| Crystal | Symmetry | Theory | Remark | Result |
|---|---|---|---|---|
| Co1 Sn1 Y1 | P$\bar{6}$2m, No. 189 | r²SCAN | - | mean Bader basin volume (Y) 15.8 Å³; mean Bader basin volume (Co) 19.5 Å³; mean Bader basin volume (Sn) 25.3 Å³ |
| Ge2 H2 Na2 O8 Sn1 | P$\bar{1}$, No. 2 | r²SCAN | - | bulk modulus 63 GPa |
| B2 C2 Tm1 | P4/mbm, No. 127 | r²SCAN | - | unscreened plasma energy of free electrons 5.35 eV; lowest plasmon 1.72 eV; width of clear window above plasmon 0.00 eV; sunlight absorbed by an opaque piece 46 %; daylight through a 10 nm film 64 %; width of hyperbolic range 0.17 eV |
| Ag1 Al5 | P4/mmm, No. 123 | r²SCAN | - | electrons per atom (filled shells, Ag 4d) 9.7; band centre from the Fermi level (filled shells, Ag 4d) -5.96 eV; electrons per atom (filled shells, Al 3p) 2.1; band centre from the Fermi level (filled shells, Al 3p) -4.44 eV |
| Cl6 Na2 Rb1 Sc1 | C2, No. 5 | r2SCAN+rVV10 | - | electron mass (along b) 8.8 m_e; electron mass (at 3° from a) 9.1 m_e; electron mass (at 3° from the normal to the ab plane) 48 m_e |
| Sr3Pt4Zn7 | C2/m | r²SCAN | - | elastic constant (C46) -7.9 GPa |
| Ag1 Pd3 Zn4 | Pmmm, No. 47 | r²SCAN | - | interband ε2 (0.5 eV) 94; interband ε2 (0.75 eV) 29; interband ε2 (1 eV) 13; interband ε2 (1.25 eV) 8.7; interband ε2 (1.5 eV) 6.0; interband ε2 (2 eV) 5.3 |
| Ca1 Cs2 I5 Li1 | Cmc2$_{1}$, No. 36 | r2SCAN+rVV10 | - | volume 43.5 Å³/atom |
| Cs2 S4 Se1 | C2/m, No. 12 | r2SCAN+rVV10 | - | hole mass (along c) 0.42 m_e; hole mass (along b) 1.5 m_e; hole mass (normal to the bc plane) 10 m_e |
| CuCo2O4 | I41/amd | r2SCAN+U | - | mean Bader charge (Cu) 1.23 e; mean Bader charge (Co) 1.51 e; mean Bader charge (O) -1.06 e |
| Ac1 In3 Te6 Y2 | C2/m, No. 12 | r2SCAN+rVV10 | - | electrons per atom (filled shells, Y 4d) 1.8; electrons per atom (filled shells, In 5s) 1.9; band centre from the valence band top (filled shells, In 5s) -4.15 eV; electrons per atom (filled shells, In 5p) 1.1; electrons per atom (filled shells, Ac 6d) 1.9; electrons per atom (filled shells, Ac 5f) 0.4 |
| P4 Ti1 | C2/c, No. 15 | r²SCAN | - | mean Bader basin volume (Ti) 10.3 Å³; mean Bader basin volume (P) 19.1 Å³ |
| Bi3AsTe6 | R3m | r2SCAN+rVV10 | - | electron density of states mass 0.30 m_e; effective density of conduction states at 300 K 4.1e+18 per cm³; distance to the next conduction band 0.29 eV; hole mass 0.30 m_e; hole density of states mass 0.39 m_e; effective density of valence states at 300 K 6.2e+18 per cm³ |
| Al1 Fe3 Hf2 | P6$_{3}$/mmc, No. 194 | r²SCAN | - | nearest neighbours (Fe–Fe) 2.43 Å; nearest neighbours (Fe–Al) 2.53 Å; nearest neighbours (Hf–Fe) 2.93 Å |
| In1 Ir2 Sc3 | P4/mmm, No. 123 | r²SCAN | - | interband ε2 (0.5 eV) 30; interband ε2 (0.75 eV) 26; interband ε2 (1 eV) 34; interband ε2 (1.25 eV) 48; interband ε2 (1.5 eV) 28; interband ε2 (2 eV) 16 |
| Eu1 O8 P2 Rb3 | P$\bar{3}$m1, No. 164 | r²SCAN | - | hole mass (in the ab plane) 5.0 m_e; hole mass (along c) 6.8 m_e |
| Ca1 P3 Pd10 | Fm$\bar{3}$m, No. 225 | r²SCAN | - | states at the Fermi level 0.22 per eV per atom |
| Hf4 Mg1 Pd15 | P4/mmm, No. 123 | r²SCAN | - | unscreened plasma energy of free electrons 3.35 eV; least unscreened plasma energy over polarisations 2.96 eV; lowest plasmon 9.61 eV; sunlight absorbed by an opaque piece 47 %; daylight through a 10 nm film 10 %; width of hyperbolic range 0.00 eV |
| Sc5MoN6 | C2/m | r²SCAN | - | field gradient Vzz (Mo) -0.59 ×10²¹ V/m²; field gradient's asymmetry (Mo) 0.68; quadrupole coupling size (Mo) 0.315 MHz; highest NQR line (Mo) 0.088 MHz |
| Ge3 Se4 Sr1 | Pm, No. 6 | r2SCAN+rVV10 | - | mean electron effective mass 0.35 m_e |
| In4 O9 Ra3 | R$\bar{3}$m, No. 166 | r²SCAN | - | electrons per atom (filled shells, In 5s) 0.6; band centre from the valence band top (filled shells, In 5s) -4.71 eV; electrons per atom (filled shells, In 5p) 0.8; band centre from the valence band top (filled shells, In 5p) -2.83 eV; electrons per atom (filled shells, O 2p) 5.1; band centre from the valence band top (filled shells, O 2p) -1.50 eV |
| PrGeBO5 | P31 | r²SCAN | 4f levels left out | energy above hull 0.0 meV/atom; density 5.28 g/cm³ |
| Cs5AgPoO2 | P4/mmm | r2SCAN+rVV10 | - | electron density of states mass 0.64 m_e; effective density of conduction states at 300 K 1.3e+19 per cm³; distance to the next conduction band 1.15 eV; hole mass 2.0 m_e; hole density of states mass 6.7 m_e; effective density of valence states at 300 K 4.3e+20 per cm³ |
| Ce5 Cu1 Sn3 | P6$_{3}$/mcm, No. 193 | r²SCAN | - | site moments (Sn) -0.11 μB |